Simulation summary

Within r2SCAN+rVV10, the reaction Si2H6(g) → SiH3* + SiH3* (dissociative adsorption; the two halves go to facing atoms of two dimer rows) at whichever two nearby dimer atoms give the lowest path (bare Si and bare Si) on clean Si(001)-(2×1) surface, εxx = εyy = −1.5% (slab model with a 2.29 nm² lateral cell) (remark: a state with two lone dangling bonds may have a lower, spin-polarized form) is found to have a d(Si–Si) in the product, shorter of two new bonds of 2.34 Å and a d(Si–Si) in the product, longer of two new bonds of 2.35 Å.
The reaction SiH3CH3(g) → SiH2CH3* + H* (dissociative adsorption) at the two atoms of one dimer (bare Si and bare Si) on clean Si₀.₂₅Ge₀.₇₅(001)-(2×1) strained to Si (−3.0%) (slab model with a 2.36 nm² lateral cell) was studied in r2SCAN+rVV10 (remark: one random arrangement of the alloy), where its d(Si-Si) of the new bond, product equals 2.34 Å and its d_H-Si (new bond, final state) equals 1.49 Å.
Within r2SCAN+rVV10, the reaction SiHCl(g) + H* → SiH2Cl* (insertion in a surface bond) at a surface Si atom at a step's edge on vicinal 4H-SiC(0001̄) surface with bilayer steps and H termination (slab model with a 2.62 nm² lateral cell) is found to have a d(Si-Si) of the new bond, product of 2.39 Å and a d_Si-H (new bond, final state) of 1.48 Å.
Within r2SCAN+rVV10, the reaction SiHCl3(g) → SiHCl2* + Cl* (dissociative adsorption) at the two atoms of one dimer (bare Si and bare Si) on Si₀.₇₅Ge₀.₂₅(001) 2×1 surface with spectator H adatoms away from the reaction site, its in-plane lattice fixed to that of Si (−1.0% strain) (slab model with a 2.36 nm² lateral cell) (remark: one random arrangement of the alloy) is found to have a d(Si-Si) of the new bond, product of 2.34 Å and a d_Cl-Si (new bond, final state) of 2.08 Å.
Within r2SCAN+rVV10, the reaction SiHCl3(g) → SiHCl2* + Cl* (dissociative adsorption) at the two atoms of one dimer (bare Si and bare Si) on H-terminated Si(001)-(2×1) apart from the reaction site, with one subsurface Sb atom directly below the reaction site (slab model with a 2.36 nm² lateral cell) is found to have a d(Si-Si) of the new bond, product of 2.32 Å and a d_Cl-Si (new bond, final state) of 2.08 Å.
The reaction SiH2Cl2(g) → SiHCl2* + H* (dissociative adsorption) at the two atoms of one dimer (bare Si and bare Si) on clean Si-terminated Ge(001)-(2×1) (slab model with a 2.56 nm² lateral cell) was studied in r2SCAN+rVV10, where its d(Si-Si) of the new bond, product equals 2.32 Å and its d_H-Si (new bond, final state) equals 1.49 Å.